Calculations on orthorhombic cesium beryllium gold sulfide (CsBeAuS2) in Fmmm with HSEsol yield a theoretical least direct gap of 2.34 eV, a theoretical band gap with spin-orbit coupling of 1.89 eV, a density of 5.55 g/cm³ and an energy above competing phases of 30 meV/atom.